PBE predicts that the (100) face of ordered Hf1.5Ti0.5NbN3 (C2/m) (13.4-Å-thick slab) has a density of states within about 0.2 eV of the Fermi level of 0.361 states/eV per atom.
LDA gives the (0001) face of Au2Ga2In (P6_3/mmc) (19.3-Å-thick slab) a density of states within about 0.2 eV of the Fermi level of 0.388 states/eV per atom.
PBEsol predicts that the (10-10) face of FeNi (R-3m) (4.3-Å-thick slab) has a density of states within about 0.2 eV of the Fermi level of 1.128 states/eV per atom, a spin polarisation near the Fermi level of -69.37 % and a largest spin moment on one atom of 2.846 μB.
PBE gives fluorite-type platinum dialuminide (Fm-3m) a density of states within about 0.2 eV of the Fermi level of 0.393 states/eV per atom and a mean Fermi velocity of 9.894 10⁵ m/s.
PBE predicts that a (10-10) slab of AlCu (parent-cubic {211} orientation, thickness of about 7 Å, with replacement of the outermost copper by silver) has a density of states within about 0.2 eV of the Fermi level of 0.302 states/eV per atom.
PBE gives the (11-20) face of hafnium monosilicide (P6_3/mmc) (5.6-Å-thick slab) a density of states within about 0.2 eV of the Fermi level of 1.061 states/eV per atom.
PBEsol predicts that Ge2PbSn3 (Imm2) has a density of states within about 0.2 eV of the Fermi level of 0.121 states/eV per atom.
r2SCAN gives the (101) face of LaP2Ru2 (I4/mmm) (7.5-Å-thick slab) a density of states within about 0.2 eV of the Fermi level of 0.724 states/eV per atom.